Calculated properties

A Ca$_{\mathrm{Sn}}$ center in inverse spinel SnZn$_2$O$_4$ (space group P4$_1$22, tetragonal) was studied in r2SCAN meta-GGA, where its unpaired electron count at charge -1 equals 1, its unpaired electron count at charge -2 equals 0.0 and its Ca site-projected magnetic moment inside the PAW augmentation sphere, defect charge -1 equals -0.01 μB.

An Au$_{\mathrm{C}}$ center in 4H-SiC (on the 2b site with 4 Si neighbours at a mean 1.88 Å) was studied in r2SCAN meta-GGA (remark: the spin is unsure), where its unpaired electron count at charge +3 equals 0.0, its unpaired electron count at charge +2 equals 1, its unpaired electron count at charge 0 equals 1, its Au site-projected magnetic moment inside the PAW augmentation sphere, defect charge +2 equals 0.14 μB and its Au site-projected magnetic moment inside the PAW augmentation sphere, defect charge 0 equals 0.17 μB.